Computed values

a-GaZnO (Ga:Zn = 1:5), Zn atom (bonded to 4 O; 2.14 Å from the defect) at an O vacancy (charge +2; the missing O was bonded to 1 Ga and 2 Zn; nearest metals Ga at 1.8 Å, Zn at 2.1 Å, Zn at 2.5 Å, Zn at 3.2 Å and Zn at 3.6 Å) | LAK on r2SCAN geometries (remark: such values missed their lab check; a learned potential made the glass) | quadrupole coupling C_Q of ⁶⁷Zn 39.2 MHz